* non-crystalline InGaZnO$_{4}$, O atom (neighbours Ga at 1.84 Å (which has 4 O), Zn at 2.00 Å (4 O), In at 2.09 Å (4 O); 2.84 Å from the defect) at an O vacancy (charge +1; the missing O was bonded to 2 In and 1 Ga; nearest metals In at 1.7 Å, Ga at 1.9 Å, In at 2.3 Å, Ga at 3.7 Å and Ga at 3.7 Å): r2SCAN (remark: a learned potential made the glass; this form is never the stable one in HSE06) s-orbital spin population in the atom's PAW sphere 0.002 electrons, p-projected spin density integrated over the atomic PAW sphere 0.043 electrons